First-principles data

(0001) face of beta-Si3N4 carrying 6.0 NH2 sites and 6.0 NH sites per nm², band of the scissor of NH2 bonded to Hf and Si (one mode per cell) at the reacting site after the step N-H* + Hf(NEtMe)4 → N-Hf(NEtMe)3* + HNEtMe, computational cell 1.5 nm² in area | PBEsol (remark: not checked against measurements; the product may have lower forms) | infrared intensity (per cell, field normal to the surface): 5.2 km/mol
Li2MgIn [No. 225], r2SCAN-relaxed structure | r²SCAN | product ρλ of resistivity and mean free path (constant mean free path): 11.7 ×10⁻¹⁶ Ω m²